the mean of r²SCAN and BEEF-vdW run on O/Cu/Cu/Ni(111) at +4% strain finished: Ead of O at 1/4 ML coverage = -1.66 eV, ΔE_ads(O, 1/4 → 1/2 ML) = -0.32 eV, differential Ead of O (θ from 1/2 to 1 ML) = 1.10 eV, energy change on swapping the surface and subsurface layers under oxygen = 0.00 eV atom⁻¹
BEEF-vdW (Quantum ESPRESSO, free layers: 2, k points: 12, layers: 4) run on monolayer Pd/Ir(111) surface with adsorbed oxygen finished: Ead of O at 1/4 ML coverage = -0.84 eV